Calculated properties

PBEsol on HSE06 geometries run on (001)Ge/GeO2 structure (model no. 2), Ge dangling bond (backed by three Ge) (charge -1; 2.0 Å into the Ge from the interface; nearest its centre are Ge at 0.0 Å, Ge at 2.5 Å and Ge at 2.5 Å) in a stack (remark: atoms' shifts narrowly missed their lab check; one small model of the interface) finished: change in Ge 2p binding energy on introducing the defect (initial-state model, single atom, higher in value of 2 kinds of site 3.8 Å from the defect centre) = -0.24 eV, O 1s ΔBE due to the defect (initial state, single atom, r = 3.9 Å from the defect centre) = -0.19 eV, Ge 2p ΔBE due to the defect (initial state, single atom, r = 3.9 Å from the defect centre) = -0.26 eV, defect-induced Ge 2p core-level binding energy shift (initial-state approximation, single atom at 4.0 Å from the defect centre, lower-valued of 2 groups there) = -0.25 eV, change in Ge 2p binding energy on introducing the defect (initial-state model, single atom, higher in value of 2 kinds of site 4.0 Å from the defect centre) = -0.17 eV, Ge 2p ΔBE due to the defect (initial state, single atom, r = 4.1 Å from the defect centre) = -0.26 eV